{"formula": "intermetallic La6CoSn2", "sg": "P-62m", "xc": "GGA-PBEsol", "formation energy per atom [eV per atom]": -0.45}